Computed values

## Ag2In2SSe3 (space group C2)
RS-DDH results
calculated widest gap near the Fermi level: 1.014 eV
calculated gap between filled and empty levels: 1.014 eV

## orthorhombic ordered Si0.5Sn0.5 (space group Pmna, no. 53), gallium at the tin position (GaSn), site fraction 1/16
GGA-PBEsol results
substitution energy: -0.35 eV

## (1 1 0)-oriented orthorhombic CaAuZn3 surface (space group Cmcm, no. 63), d_slab = 15.3 Å
GGA-PBEsol results
surface energy: 0.86 J/m²

## (10-10)-oriented rhombohedral BaLaTe2 surface (space group R-3m, no. 166), d_slab = 5.4 Å
GGA-PBEsol results
surface energy: 0.73 J/m²

## (1 1 0)-oriented tetragonal SrSc4Ni5 surface (space group P4/mmm, no. 123), d_slab = 4.5 Å
GGA-PBEsol results
surface energy: 1.12 J/m²

## monoclinic KMnCl3 (space group P21/m, no. 11), neutral vacancy on the potassium sublattice (VK), 30-site supercell
GGA-PBEsol results
remark: not the ground state
net spin moment of the cell: 29 μB
largest spin moment on one atom: 4.180 μB

## monoclinic Pb7S3Se4 (space group C2/m, no. 12), neutral vacancy on the sulfur sublattice (VS) (site 2 of 2), supercell size: 28 atoms, reference: pure elements
PET-OMat-S (machine-learned potential) results
defect formation energy: 2.15 eV

## triclinic In2Ga2P3Sb (space group P1, no. 1), neutral vacancy on the phosphorus sublattice (VP) (next to 2 Ga and 2 In), supercell size: 32 atoms, reference: pure elements
GGA-PBEsol results
remark: doubtful: it includes the strain energy of another functional's geometry
defect formation energy: 1.58 eV

## rhombohedral graphite (C) (space group R-3m, no. 166), substitutional lithium impurity (LiC), site fraction 1/64
rVV10 results
remark: doubtful: the moment doesn't fit the electron count, so bands are partly filled on this k-mesh
net spin moment of the cell: 2.797 μB
largest spin moment on one atom: 0.315 μB

## TiGa2F8 (space group C2/m), Pb substituting for Ga, 1 in 6
r2SCAN meta-GGA results
lattice constant a: 8.226 Å
lattice constant b: 6.833 Å
lattice constant c: 5.641 Å
mean distance from the doped site to its 5 nearest neighbours: 2.394 Å
change in volume per atom: 8.635 %

## chalcopyrite AgAlS2 (space group I-42d), W substituting for Al, 1 in 10
MACE-MPA-0+D3(BJ) (machine-learned potential) results
substitution energy: 3.93 eV

## rhombohedral Mg2YBiO6 (space group R3, no. 146), tungsten at the bismuth position (WBi), site fraction 1/4
r2SCAN+rVV10 results
remark: doubtful: it includes the strain energy of another functional's geometry
substitution energy: -4.67 eV

## orthorhombic MgZr3 (space group Pmmn, no. 59), neutral magnesium-on-zirconium antisite defect (MgZr) (site 2 of 2), 32-site supercell
SCAN results
density of states within about 0.4 eV of the Fermi level: 1.043 states/eV per atom

## (1 0 0)-oriented tetragonal CdHg2S3 surface (space group I-4m2, no. 119), d_slab = 8.3 Å
r2SCAN meta-GGA results
ionization potential: 5.93 eV

## (0 1 0)-oriented monoclinic Y3Au4Ga2 surface (space group C2/m, no. 12), d_slab = 9.0 Å
r2SCAN meta-GGA results
surface energy: 1.41 J/m²

## hexagonal LaAg3In2 (space group P63/mmc, no. 194)
r2SCAN+rVV10 results
remark: doubtful
density of states within about 0.4 eV of the Fermi level: 0.326 states/eV per atom

## BeHgS2 (space group P-4m2)
r2SCAN meta-GGA results
lattice constant a: 3.705 Å
lattice constant c: 5.678 Å

## Ga3AlAs2Sb2 (space group Pm), Zn substituting for Ga (site 3 of 3), 1 in 12
HSE06 hybrid DFT results
calculated widest gap near the Fermi level: 0.273 eV
calculated gap between filled and empty levels: 0.000 eV

## (1 0 0)-oriented orthorhombic YBO2Se surface (space group Cmc21, no. 36), d_slab = 5.6 Å
GGA-PBEsol results
calculated smallest direct gap: 3.122 eV

## monoclinic Zn4In4PO9 (space group Cm, no. 8), two solute atoms far from each other
PBEsol+D3(BJ) results
net spin moment of the cell: 1.995 μB
largest spin moment on one atom: 0.588 μB

## YPd2Au8, (100)-oriented slab, approximately 7 Å thick, indexed in the ordered unit cell, with Cu on the outermost Au sites
HSE06 hybrid DFT results
remark: doubtful
density of states within about 0.2 eV of the Fermi level: 0.324 states/eV per atom

## (0 0 1)-oriented tetragonal ZnAs2 surface (space group P43212, no. 96), d_slab = 14.5 Å
HSEsol results
remark: doubtful: it includes the strain energy of another functional's geometry
surface energy: 0.45 J/m²

## monoclinic Rb2PdSSe (space group Cm, no. 8)
MACE-MPA-0+D3(BJ) (machine-learned potential) results
volume: 27.3 Å³ per atom

## hexagonal Co5Al (space group P-62m, no. 189), neutral vacancy on the cobalt sublattice (VCo) (next to 2 Al and 10 Co), 36-site supercell
r2SCAN meta-GGA results
density of states within about 0.4 eV of the Fermi level: 0.818 states/eV per atom
spin polarisation near the Fermi level: -61.78 %
net spin moment of the cell: 47.92 μB
largest spin moment on one atom: 1.859 μB